Crystal  Space group  Method  Remark  Formation energy [eV/atom]
VGeBi  I4mm  DFT (PBEsol)  -  0.12
BiMoBaO6  P312  DFT (r2SCAN)  -  -2.01
CdHg3ZnTe5  R3m  SCAN+rVV10  doubtful: the cell isn't fully relaxed  -0.25
Cd7Se6Te  R3m  DFT (r2SCAN)  -  -0.73
Zn3Cd2Se3Te2  R3m  rSCAN  doubtful: it includes the strain energy of another functional's geometry  -0.65
La3Y3Bi3Te2Se  Cm  DFT (r2SCAN)  -  -1.53
GaNiPt  P63/mmc  hybrid DFT (HSE06)  doubtful: it includes the strain energy of another functional's geometry  -0.58
Sr2CuSi  Amm2  hybrid DFT (HSE06)  doubtful: it includes the strain energy of another functional's geometry  -0.25
PdAuSb  P213  OFR2  -  -0.17
ScVO4  P2/c  DFT (LDA)  -  -3.32
AlGa3P3N  Pmm2  DFT (r2SCAN)  -  -0.54
Ga3PAsSb  Imm2  optB88-vdW  -  -0.25
AlAg2Sc3  P-3m1  hybrid DFT (HSE06)  doubtful: it includes the strain energy of another functional's geometry  -0.37
VLi2RbO4  I-42m  DFT (PBEsol)  -  -2.26
Y4SbS3  Cmmm  DFT (r2SCAN)  -  -2.03
InKCl4  I41/a  DFT (r2SCAN)  -  -1.70
GaAuTi4C2  P-6m2  MS2  -  -0.76
PdLaO4  P-1  DFT (r2SCAN)  -  -1.64
IrRbSe2  R3m  DFT (r2SCAN)  -  -0.74
Zn3HgMgSe5  R3m  DFT (r2SCAN)  -  -0.83
CoLuBN  P4/nmm  DFT (LDA)  -  -1.36
InTi3  P4/mmm  hybrid DFT (HSE06)  doubtful: it includes the strain energy of another functional's geometry  -0.13
Hf3TiC4  Pmmm  DFT (PBEsol)  -  -0.95
Hf4Pt4Zn3Hg  P-1  DFT (r2SCAN)  -  -0.85
Al8P3As4Sb  Pm  LAK  doubtful: it includes the strain energy of another functional's geometry  -0.57
Ba2AlBiO6  Fm-3m  WC  doubtful: it includes the strain energy of another functional's geometry  -2.27
ZnNbTi2  I4/mmm  DFT (r2SCAN)  -  -0.09
Cu3InO2  P2  DFT (PBEsol)  -  -0.40
Zn3AuCa  I4mm  r²SCAN+SOC  -  -0.42
BiLiSr  P63/mmc  MACE-MPA-0+D3(BJ) (machine-learned potential)  -  -0.87
WHf3Ti2C3  P3m1  PET-OMAD-S (machine-learned potential)  -  -0.60
half-Heusler PdZrGe  F-43m  DFT (PBEsol)  -  -0.83